Calculated properties

Within PBEsol, neutral interstitial cesium in Br2Cl4Cs2Sn (I4/mmm) (36-atom simulation cell) (remark: doubtful) is found to have a net μ_spin per cell of 0.406 μ_B and a maximum site-projected spin moment of 0.043 μ_B.
Nickel replacing palladium (site 2 of 3) in Pd3RhTe6 (R3) (1 out of 12) was studied in HSE06 (remark: doubtful), where its average DOS within approximately ±0.4 eV of the Fermi level equals 0.408 states/eV per atom.
Within PET-OMAD-S (machine-learned potential), a (110)-oriented Sb2SiZn surface (I-42d) (d_slab = 12.8 Å) is found to have a surface formation energy of 0.60 J/m2.
Zinc replacing platinum in NbPtSi (Pnma) (1 out of 8) was studied in PBEsol, where its average DOS within approximately ±0.4 eV of the Fermi level equals 0.510 states/eV per atom.